interstitial H near the orthorhombic HfO₂(100)/amorphous SiO₂ interface, 6.1 Å into the orthorhombic HfO2 from interface 2, bonded to 1 O at charge +1, bonded to 2 Hf at charge -1 | DFT-HSE06 (remark: one site in one model; a metastable level; the H stays a proton, with its electrons on the stack's own atoms; its depth differs with its charge; this method missed its lab check; includes rebonding) | Franck–Condon level for the 0 → +1 charge change, measured up from the VBM of orthorhombic HfO₂: 3.78 eV | lattice relaxation energy following the vertical 0 → +1 transition: 1.81 eV | mass-weighted atomic displacement on charge capture or emission, ΔQ (+1/0): 6.8 amu^½ Å